Computed values

According to r2SCAN+rVV10, TiNiCa2O5 in P2_1/m has a compression modulus of 165 GPa.
At the r2SCAN+U level, Sn2FeSbO8 in P2 shows a compression modulus of 201 GPa.
At the DFT (PBEsol) level, LaTe in P-6m2 shows a net magnetization of 0.3 μ_B/atom.
According to r2SCAN meta-GGA, the (211) face of Ga4Ru3Co in Im-3m has a work function φ of 4.7 eV.
According to r2SCAN meta-GGA, Zn8N8H16ClF7 in P1 (remark: without LO-TO splitting) has an ω_max(Γ) of 3532 cm⁻¹.
According to r2SCAN+U, CrBeO4 in I-4 has a density of 2.33 g/cc and an energy above the convex hull of competing phases of 20 meV atom⁻¹.
According to r2SCAN meta-GGA, Ag2LaO4 in C2/c has a maximum local moment m_max of 0.38 μ_B, a saturation magnetic polarisation Js of 0.00 T and an E(lowest non-FM order) − E(FM) of -7 meV per magnetic atom.
According to Boltzmann equation in PET-OMat, on a structure that the potential relaxed and DFT didn't, MnMg3O4 in Cmmm (temperature: 300) has an off-diagonal share of the lattice thermal conductivity at room temperature in an MLIP-based BTE calculation of 4.00 %, a MLIP-BTE ratio of four-phonon to total scattering for heat-conducting modes at room temperature of 7.0 %, a phonon mean free path at which the normalized cumulative κL reaches 0.5 (BTE with an MLFF, T = 300 K) of 35.6 nm, a 300 K lattice thermal conductivity (LTC) along a from the Peierls–Boltzmann equation using a machine-learned potential of 15.02 W/(m K), a MLIP-based phonon thermal conductivity in the b direction at room temperature from Boltzmann transport theory of 16.69 W/(m K) and a c-axis lattice thermal conductivity at room temperature from the Boltzmann transport equation with a machine-learned potential of 18.09 W/(m K).
At the r2SCAN+rVV10 level, Sn2Sr3O5S2 in I4/mmm shows a density of 5.45 g/cc, an energy above the convex hull of competing phases of 24 meV atom⁻¹ and a cohesive energy of 5.13 eV per atom.
According to r2SCAN meta-GGA, the (11-1) surface of Rb2HgZn2GeTe6 in C2/c has a specific surface energy of 0.2 J/m2.
According to r2SCAN meta-GGA, DyMgNi4H6 in F-43m has a volume of 9 Å³ per atom.
According to HSE06 hybrid DFT, Gd3O3N in P-31m has a computed band gap Eg of 1.6 eV.
At the HSE06+D3 level, Ge2SbSe2 in R3m shows a net magnetization of 0.0 μ_B/atom.
According to r2SCAN meta-GGA, HfTa2C3 in Immm has a ΔHf of -0.8 eV per atom.
At the r2SCAN meta-GGA level, the (111) face of CuCoZr2Ge2 in I-42d (no spin) (remark: may be polar) shows a specific surface energy of 2.1 J/m2.
At the r2SCAN+rVV10 level, ordered Cs2Hg0.5Cd0.5Sn in C2/m shows a compression modulus of 13 GPa.
At the r2SCAN meta-GGA level, Sc5GeS4 in I4/m shows a density of 3.85 g/cc, an energy above the convex hull of competing phases of 5 meV atom⁻¹, a cohesive energy of 5.49 eV per atom and a density of states at the Fermi energy of 0.41 per eV per atom.
According to r2SCAN meta-GGA, the (20-25) face of Al7Hf6 in R-3m has a specific surface energy of 1.9 J/m2.
According to HSE06 with spin-orbit coupling where it matters, averaged at 300 K, over all directions, VSbO4 in C2/c (carriers: holes) has a HSE06 mean hole effective mass mh* of 1.05 m_e.
According to Boltzmann equation in r2SCAN, double perovskite MgLa2GeO6 has a relative coherence contribution to the lattice thermal conductivity at room temperature (BTE, r2SCAN) of 12.93 %, a lattice thermal conductivity anisotropy κ_max/κ_min at room temperature (r2SCAN) of 1.4, a κ_lat along the lowest-conductivity axis (T = 300 K, r²SCAN) of 2.63 W/(m K), a mean fractional phonon linewidth ⟨Γ/ω⟩ at room temperature from r²SCAN of 2.9 % and a mean κ_lat at room temperature obtained by solving the phonon Boltzmann equation with r2SCAN force constants of 2.98 W/(m K).
According to r2SCAN+rVV10, InZnPS in R3m has a computed band gap Eg of 1.2 eV.
According to r2SCAN meta-GGA, Y2LiO3 in Immm has a bulk resistivity times mean free path, ρ0λ of 22.2 10⁻¹⁶ Ω m², a ρ × λ (best axis) of 14.1 10⁻¹⁶ Ω m², a resistivity scaling figure of merit ρ0 × λ (worst axis) of 646.8 10⁻¹⁶ Ω m² and a signed spin polarisation of the current (majority +, minority −) of 0.00 %.
According to r2SCAN meta-GGA, ordered BeTe0.5S0.5 in I-42d has an optical dielectric constant calculated with r2SCAN of 6.17.
According to DD-r2SCANH with spin-orbit coupling, Sn4Tl3CsS6 in R3 has a smallest vertical gap relative to the band gap Eg, both from DD-r2SCANH of 0.01 eV.
At the r2SCAN meta-GGA level, Ta5Ti7C9 in Cm shows a net magnetization of 0.0 μ_B/atom.
At the r2SCAN+rVV10 level, BeCdS2 in I-42d shows a ΔHf of -1.0 eV per atom.
According to r2SCAN meta-GGA, VNbTi6CN7 in R3m has a ΔHf of -1.7 eV per atom.
According to derived from AMSET without the carriers' screening of phonons (r2SCAN's bands fitted to HSE06's, with spin-orbit coupling), and from the phonons' Boltzmann equation (r2SCAN+rVV10), sulvanite-type VCu3Te4 (temperature: 300) has a peak n-type ZT at 600 K with the lattice thermal conductivity scaled from 300 K of 0.72.
At the r2SCAN, from the optical spectrum level, Y5SrP2S4 in P-3m1 shows a plasma frequency of the conduction electrons of 3.59 eV.
According to r2SCAN meta-GGA, SnMg3Ba2Sb3 in P-3m1 has a volume of 33 Å³ per atom.
At the r2SCAN+rVV10 level, In4MgP4Te in Imm2 shows a density of 4.54 g/cc, an energy above the convex hull of competing phases of 35 meV atom⁻¹ and a cohesive energy of 3.36 eV per atom.
According to r2SCAN meta-GGA, Ca3SnS4 in Pm-3m has a volume of 24 Å³ per atom.